{"compound": "bare non-crystalline HfO2", "system": "O atom (in C2H5O; bonded to C, and to Hf of the surface; accepting an H bond from O) of reacted EtOH (split into C2H5O (on Hf) and H (on O)), adsorbate coverage of 0.84 per nm²", "method": "HSE06 ΔSCF on r2SCAN+rVV10 geometries", "remark": "not checked against measurements; one small patch, and a learned potential made the glass; other products may be lower", "O 1s binding energy shift referenced to O bonded to H and C in gaseous ethanol [eV]": -2.40}
{"compound": "indium gallium oxide (amorphous, 1 In per 2 Ga)", "system": "O atom (bonded to 1 In and 2 Ga at 1.84 to 2.15 Å) (the higher in coupling of 2 such), quenched sample no. 7, free of defects", "method": "LAK on r2SCAN geometries", "remark": "such values missed their lab check; a learned potential made the glass", "¹⁷O quadrupole coupling C_Q (eQV_zz/h) [MHz]": 5.62}
{"compound": "thermal ALD of platinum films on the Pt(111) substrate by sequential exposures to [Pt(acac)2] and O2", "system": "doses: 10 Pa for 2 s then 100 Pa for 10 s, with 5 s purges, acac: acetylacetonate", "method": "a mean-field microkinetic model on r2SCAN+rVV10//rev-vdW-DF2 (worse than guessing on published processes)", "remark": "this model missed its lab check; the model has no sink for the precursor's carbon, so any that stays limits growth; self-limited growth, with solid C favoured", "net Pt growth per cycle at 200 °C [atoms/nm²]": 1.1, "net Pt growth per cycle at 300 °C [atoms/nm²]": 1.5}
{"compound": "reaction Ni(dmap)2* → Ni(CH3N(CH3)CHCH(CH3)O)(dmap)* + H* on Ni/Si-terminated NiSi(111) precovered with 1.3 dmap per nm²", "system": "1.54 nm² cell, dmap: 1-dimethylamino-2-propoxide", "method": "RPBE//rev-vdW-DF2", "remark": "the clean surface was searched harder than the layer; further bonds break past the saddle", "change in apparent activation energy relative to the clean surface, both measured from the gas phase [eV]": -0.13}
{"compound": "reaction CO2* → CO* + O* on Mo(321) precovered with 9.0 CO per nm²", "system": "1.11 nm² surface supercell", "method": "r2SCAN+rVV10//rev-vdW-DF2", "remark": "the same calculation in rev-vdW-DF2 missed its lab check on clean surfaces' barriers; the layer rearranges into a higher form than its reference, and a lower one may exist; the layer has a lower arrangement that the search missed; the barrier may be far too high, as the path may not begin at the reactant's lowest pose; the search may have missed a lower arrangement of the layer", "Ea from the adsorbed reactant [eV]": 0.66}
{"compound": "α-quartz SiO2", "space_group": "P3221", "system": "Al on Si's site next to a vacancy of O, net spin 1 μB at charge 0 and 0 μB at charge -1", "method": "HISS", "remark": "one charge is never the lowest (negative U); this method missed its lab check", "transition level ε(-/0) measured from the VBM [eV]": 4.35, "transition level ε(-/0) measured down from the CBM [eV]": 4.63}
{"compound": "initially bare Si(111), with adatoms and rest atoms (2×2), after adsorbing 7.8 Br per nm²", "system": "1.53 nm² cell", "method": "r2SCAN+rVV10", "remark": "a rebuilt layer, which a real surface needn't reach; from a provisional projection", "mean Br-Si ICOHP for added bromine bonded to 1 Si [eV]": -6.41, "ICOBI-derived mean bond order of Br–Si bonds formed by added Br having 1 Si in the first coordination shell": 0.93}
{"compound": "PtSi", "space_group": "Pnma", "system": "MnP-type structure, axes b < a < c, in tension along [001], other stresses relaxed", "method": "PBEsol", "remark": "not checked against measurements; in r2SCAN the structure is unstable, or nearly so, even before it's strained; earlier instabilities weren't tested", "engineering strain corresponding to the ideal tensile strength [%]": 13.8}
{"compound": "corundum (aluminum(III) oxide)", "system": "copper–gallium defect pair (Cu(i)–Ga(Al)), charge +3, spin 1, about C1 symmetry, nucleus: Cu with 6 O at 1.90 to 1.92 Å and 1 Al at 2.28 Å, part of the defect and with the most spin", "method": "PBEsol on HSE06 geometries", "remark": "not checked against measurements", "⁶³Cu quadrupole coupling constant CQ [MHz]": 3.42}
{"compound": "orthorhombic molybdenum mononitride (MoN)", "space_group": "Pnma", "system": "migration of the fluorine interstitial", "method": "RPBE on rescaled r2SCAN geometries", "remark": "not checked against measurements; the small cell strains the saddle, raising its energy", "migration energy for three-dimensional diffusion excluding zero-point energy [eV]": 2.60, "activation energy for three-dimensional migration including r2SCAN zero-point energy [eV]": 2.58}
{"compound": "reaction Ir(C2H4)2(acac)* → Ir(C2H4)(acac)* + C2H4* on Ir(211) precovered with 2.2 B per nm²", "system": "1.82 nm² cell, acac: acetylacetonate", "method": "harmonic transition-state theory on rev-vdW-DF2", "remark": "this method missed its lab check on clean surfaces' barriers; DFT didn't follow the whole path; may be too fast, as any rise to the separated fragments isn't counted", "log10 γ at 300 °C, γ = reaction probability per gas-surface collision": 0.0}
{"compound": "amorphous In-Zn oxide (In:Zn = 2:1)", "system": "O atom (bonded to 2 In and 2 Zn; 3.77 Å from the defect) at an O vacancy holding two H (charge +2; as one H on metal and a hydroxyl; the missing O was bonded to 3 In and 1 Zn; nearest metals In at 2.1 Å, In at 2.1 Å, In at 2.6 Å, Zn at 2.9 Å and In at 3.2 Å)", "method": "LAK on r2SCAN geometries", "remark": "such values missed their lab check; a learned potential made the glass", "¹⁷O quadrupole coupling C_Q (eQV_zz/h) [MHz]": 1.37}
{"compound": "reaction Ni(acac)2* → Ni(acac)* + acac* on Al/Ni-terminated NiAl(110) precovered with 1.8 CH3CH(CH2)CH3 per nm²", "system": "1.64 nm² cell, acac: acetylacetonate", "method": "optB88-vdW//rev-vdW-DF2", "remark": "the same calculation in rev-vdW-DF2 missed its lab check on clean surfaces' barriers; the barrier may be far too high, as the top wasn't joined to the reactant; no saddle, as the path falls straight to the products", "top of the proposed energy profile, referenced to the adsorbed reactant [eV]": 0.46, "E_max of the proposed path vs. gas-phase reactant [eV]": -1.93}
{"compound": "amorphous In-Ga-Zn oxide (In:Ga:Zn = 1:4:1)", "system": "O atom (bonded to 1 In, 2 Ga and 1 Zn; 3.61 Å from the defect) at an O vacancy (charge 0; the missing O was bonded to 2 Ga and 1 Zn; nearest metals Ga at 1.5 Å, Ga at 1.6 Å, Zn at 2.7 Å, Ga at 3.0 Å and Ga at 3.5 Å)", "method": "r2SCAN", "remark": "such values missed their lab check; a learned potential made the glass", "¹⁷O quadrupole coupling C_Q (eQV_zz/h) [MHz]": 4.76, "quadrupolar asymmetry parameter ηQ": 0.82}
{"compound": "the aqueous cleavage of the Ge-Ge bond of Ge(GeH3)3-GeH3 (a cluster model of germanium) by HF2⁻ with NH4⁺", "system": "3 further explicit waters, etchant at 1 mol/L, its parts already together, direct path with no adduct", "method": "ωB97M-V/SMD//B3LYP-D4", "remark": "this method missed its lab check", "complexation free energy at 25 °C (reactant complex minus separated reactants) [kJ/mol]": 25.6, "ΔG(TS) relative to separated reactants (Ge–F formation, Ge–Ge scission, H transfer, 25 °C) [kJ/mol]": 167.1, "ΔG of the product complex vs. separated reactants (25 °C) [kJ/mol]": 55.3}
{"compound": "AlSb (space group F-43m) doped with 5.4×10²⁰ cm⁻³ Si occupying 3.12% of the Al sublattice", "system": "neutral dopants in a periodic supercell, lattice constants fixed at the undoped r2SCAN+rVV10 values, without SOC", "method": "r2SCAN", "remark": "not checked against measurements; its carriers are neither clearly free nor bound; the conduction band edge is ill-defined", "ΔEC on doping, lowest sublevel of the split edge [eV]": -0.217, "lowest-sublevel spectral weight of the split conduction band minimum (CBM) [%]": 25, "ΔEC on doping, 2nd-lowest sublevel of the split edge [eV]": 0.008, "unfolded spectral weight of the second-lowest component of the split conduction band minimum [%]": 70}
{"compound": "beta-Ga2O3", "space_group": "C2/m", "system": "Tc on Ga's site, charge +2, spin 1, on the Ga site with 6 O at a mean 2.00 Å, about C1 symmetry, nucleus: Ga with 4 O at 1.82 to 1.87 Å, 3.39 Å from the atom with the most spin", "method": "r2SCAN on HSE06 geometries", "nuclear quadrupole coupling constant (NQCC) of gallium-69 [MHz]": 20.4, "Voronoi atomic spin population ρ [electrons]": 0.007}
{"compound": "reaction SiHCl3* → SiCl3* + H* on Si-terminated MnP-type RhSi(011) (axes b < a < c) precovered with 3.8 CH2CHCH2 per nm²", "system": "1.58 nm² surface supercell", "method": "harmonic transition-state theory on RPBE//rev-vdW-DF2", "remark": "the layer has a lower arrangement that the search missed; the layer rearranges into a higher form than its reference, and a lower one may exist; may be too fast, as any rise to the separated fragments isn't counted; further bonds break past the saddle", "lg(k_fwd/s⁻¹) at 200 °C": 6.4, "lg(k_fwd/s⁻¹) at 300 °C": 7.3, "lg(k_fwd/s⁻¹) at 400 °C": 8.0}
{"compound": "aqueous cleavage of the Si-Si bond of Si(OH)-Si at a corner of a ten-atom cage cut from silicon and capped with H, as on a (111) face (a cluster model of silicon) by water (helped by NH3)", "system": "extra explicit H2O: 3, etchant: 1 mol/L, pathway: direct, no adduct", "method": "ωB97M-V/SMD//B3LYP-D4", "remark": "this method missed its lab check", "complexation free energy at 25 °C (reactant complex minus separated reactants) [kJ/mol]": 19.2, "ΔG(TS1) vs. separated reactants (Si-O forms, Si-Si breaks, H transfer, 25 °C) [kJ/mol]": 57.3, "G(intermediate) − G(separated reactants) at 25 °C (bond broken, new group on the center) [kJ/mol]": 40.1, "Gibbs free energy of the second transition state (H transfer) relative to the separated reactants at 25 °C [kJ/mol]": 54.3, "ΔG of the product complex vs. separated reactants (25 °C) [kJ/mol]": -54.2}
{"compound": "amorphous In-Ga-Zn oxide (In:Ga:Zn = 5:1:6)", "system": "O atom (of those within 4 Å) whose 1s level changes most at an O vacancy holding one H (charge +1)", "method": "LAK on r2SCAN geometries", "remark": "such values missed their lab check; a learned potential made the glass; some sites include a lasting rearrangement of the glass", "¹⁷O C_Q magnitude (mean of the 7 sites with 1 In and 3 Zn neighbors) [MHz]": 2.50}
{"compound": "single adsorbed manganese atom on (111)-oriented gold strained 1.5% in biaxial tension", "method": "PBEsol", "remark": "the same calculation in r2SCAN+rVV10 missed its lab check on metal adatoms", "E_ads (vs. isolated atom, negative = bound) [eV]": -3.133}
{"compound": "tetragonal P42/nmc phase of HfO2 with Ca on 3.12% of the cation sublattice, 1.56% of O sites vacant for charge compensation and a further 3.12% vacant without compensation", "system": "no applied stress, one SQS realization with cell contents Hf31CaO61", "method": "LDA", "remark": "the same calculation in r2SCAN+rVV10 missed its lab check; the tetragonal cell is distorted, and is tetragonal only on average", "orientationally averaged static dielectric constant, clamped cell": 33.2, "minimum principal static dielectric constant (clamped, constant strain)": 20.8, "intermediate principal static dielectric constant at constant strain": 35.5, "greatest principal value of the static relative permittivity tensor at zero strain change": 43.4}
{"compound": "cubic titanium(III) nitride (TiN)", "space_group": "Fm-3m", "system": "Rh impurity, Δμi ≤ 0 and vacancy E_f ≥ 0 as the only bounds on the rich limits, no limits from other compounds", "method": "PBEsol on r2SCAN geometries", "remark": "not checked against measurements", "equilibrium activation energy for diffusion by the interstitial mechanism, relative to its most stable site (Ti-rich limit) [eV]": 5.85, "equilibrium activation energy for diffusion by the interstitial mechanism, relative to its most stable site (N-rich limit) [eV]": 7.64}
{"compound": "structurally distorted (100)-oriented cubic TaN with a bare surface", "system": "C atom (bonded to 3 H and N; one of 4 alike) of intact adsorbed Hf(NEtMe)4, adsorbate coverage of 0.65 per nm²", "method": "r2SCAN on r2SCAN+rVV10 geometries", "remark": "the thin slab distorts; the surface is metastable, as it has a lower form; the hole is probably overscreened in this small cell", "q_Bader(C) with the core hole (hole charge included) [e]": -0.82, "Bader electrons gained by the adsorbate upon core-hole creation (overestimates the charge transfer)": 0.59}